Calculated properties

[r2SCAN molecular dynamics] clean (-111) surface of monoclinic HfO2, one impact of a neutral 25 eV Ar atom, incident 55° off normal, on a line 1.80 Å from Hf 1.2 Å below the top and 1.58 Å from O 0.4 Å below the top, slab at 0 K, depth measured down from the highest host atom, negative above it (remark: one trajectory, not a mean): ΔPE at 188.1 fs = 9.80 eV, ΔPE at 229.2 fs = 8.30 eV